Calculated properties

* Sc2N (P-3m1), no spin: r2SCAN+rVV10 formation energy -1.43 eV per atom
* orthorhombic Ho3GeTe2 (Fddd): r2SCAN+rVV10 formation energy -1.51 eV per atom